Crystal, Symmetry, Case, Theory, Surface energy σ [J/m2]
InAgPdHf (1 1 0) surface, F-43m, thickness t = 11.6 Å, DFT-r2SCAN, 1.38